Simulation summary

Within transition-state theory on r2SCAN+rVV10 (no better than guessing on published processes), the initial uptake of MoOF4 after the inhibitor acetic acid (100 Pa; a full layer wherever it stays) on clean W(110) vs. a-Si₃N₄, σ(NH₂) = 4.3 nm⁻², σ(NH) = 4.3 nm⁻² (p_precursor = 10 Pa) (remark: this method missed its lab check on sticking probabilities; first steps on ideal surfaces, not a film's selectivity; one patch of a glass that a learned potential made; the slab has a lower form; this approach missed its lab check on selectivity; uptake on Si3N4 is rough; uptake on W(110) is rough) is found to have a log10 of the ratio of the uptake rate on W(110) to that on Si₃N₄ at 400 °C of -6.6.